Q: What does HSE06-D3(BJ)//r2SCAN+rVV10 give for tricarbonyl(trimethylenemethane)ruthenium adsorbed on a full inhibitor layer of aniline (bound by aniline → C6H6N* + H*; 1.7 per nm²) on bare a-HfO2 (1.19 nm² cell) (remark: not checked against measurements; one patch of a glass that a learned potential made)?
A: The molecular E_ads, negative for exothermic adsorption is -0.90 eV.

Q: What does optB88-vdW//r2SCAN+rVV10 give for the reaction C3H7O* + H2O → iPrOH + OH* at a full inhibitor layer of isopropanol (bound by iPrOH → C3H7O* + ½ H2; 4.0 per nm²) on W(110) (clean surface) (1.48 nm² cell) (remark: r2SCAN+rVV10 missed its lab check on layers' densities and losses)?
A: The energy change of reaction from isolated reactants to adsorbed products is -0.37 eV, the reaction energy from the separated reactants to the separated products is 0.70 eV, the annealed-surface reaction energy, separated reactants to separated products is 0.47 eV and the by-product desorption energy is 1.07 eV.

Task: estimate the transition-state theory on r2SCAN+rVV10 result for the reaction ZrCp(NMe2)3 → Zr(C5H5)(NMe2)2* + NMe2* (ZrCp(NMe2)3 = (cyclopentadienyl)tris(dimethylamido)zirconium) at a full inhibitor layer of aniline (bound by aniline → C6H6N* + ½ H2; 4.5 per nm²), less one molecule per cell, on bare TiN(100) (1.78 nm² cell, gas at 10 Pa) (remark: not checked against measurements; with estimated vibrations).
Answer: Arrhenius activation energy referenced to the adsorbed state at 250 °C 1.74 eV, log10(A / s⁻¹) for the reaction from the adsorbed state at 250 °C 8.1, log10(k/s⁻¹) from the adsorbed state at 250 °C -8.7, log10 of the reverse rate constant in s⁻¹ at 250 °C -3.9 and lg of the reactive collision probability at the surface at 250 °C -21.3

Q: What does transition-state theory on r2SCAN+rVV10 give for the reaction O-H* + RuCpEt(CO)2 → O-Ru(C5H5)(CO)2* + C2H6 (RuCpEt(CO)2 = dicarbonyl(cyclopentadienyl)(ethyl)ruthenium) at a full inhibitor layer of bis(dimethylamino)dimethylsilane (bound by SiMe2(NMe2)2 + H* → SiC4H12N* + C2H7N; 2.1 per nm²) on amorphous SiO2 surface with an OH density of 4.1 nm⁻² (1.45 nm² cell, gas at 10 Pa) (remark: not checked against measurements; a structure isn't fully relaxed; from a constrained structure, not a true saddle; one patch of a glass that a learned potential made; the final products' energy is unknown; the slab has a lower form; with estimated vibrations)?
A: The log10 of the net rate per site in s⁻¹ at 150 °C, ignoring competing reactions is -34.0, the log10 of the net rate per site in s⁻¹ at 250 °C, ignoring competing reactions is -27.7 and the log10 of the net rate per site in s⁻¹ at 350 °C, ignoring competing reactions is -23.4.

Q: What does transition-state theory on optB88-vdW//r2SCAN+rVV10 give for the reaction [C6H13S]* + Ru(tmm)(CO)3 → [C6H13S]Ru(tmm)(CO)2* + CO (Ru(tmm)(CO)3 = tricarbonyl(trimethylenemethane)ruthenium) at a full inhibitor layer of hexanethiol (bound by HexSH → C6H13S* + ½ H2; 6.1 per nm²), less one molecule per cell, on bare Cu(111) (1.48 nm² cell, gas at 10 Pa) (remark: not checked against measurements; a structure isn't fully relaxed; from a constrained structure, not a true saddle; the final products' energy is unknown; with estimated vibrations)?
A: The log10 of the net rate per site in s⁻¹ at 150 °C, ignoring competing reactions is -34.7, the log10 of the net rate per site in s⁻¹ at 250 °C, ignoring competing reactions is -28.3 and the log10 of the net rate per site in s⁻¹ at 350 °C, ignoring competing reactions is -23.9.

Q: What does r2SCAN+rVV10 give for Si(NCO)4 adsorbed on a full inhibitor layer of (dimethylamino)trimethylsilane (bound by SiMe3(NMe2) → SiC5H14N* + ½ H2; 1.9 per nm²), less one molecule per cell, on bare Ru(0001) (1.57 nm² cell)?
A: The closest N···Ru contact, N of the molecule to Ru of the surface is 2.13 Å, the closest C···Ru contact, C of the molecule to Ru of the surface is 2.05 Å, the z-position of the precursor Si relative to the top heavy atom of the undisturbed layer is -1.8 Å and the adsorbate net charge from Bader analysis is -1.67 e.